Simulation summary

At the DFT (r2SCAN) level, calcium ruthenium silicide (CaRu2Si2) in Fddd, no. 70 shows an electrons per atom (filled shells, Ru 4d) of 7.7, a band centre from the Fermi level (filled shells, Ru 4d) of -2.41 eV, an electrons per atom (filled shells, Si 3p) of 2.8 and a band centre from the Fermi level (filled shells, Si 3p) of -3.24 eV.
According to DFT (r2SCAN), MgCuSn intermetallic in P-62m, no. 189 has an electrons per atom (filled shells, Cu 3d) of 9.8, a band centre from the Fermi level (filled shells, Cu 3d) of -3.49 eV, an electrons per atom (filled shells, Sn 5s) of 1.7, a band centre from the Fermi level (filled shells, Sn 5s) of -7.56 eV, an electrons per atom (filled shells, Sn 5p) of 3.5 and a band centre from the Fermi level (filled shells, Sn 5p) of -3.29 eV.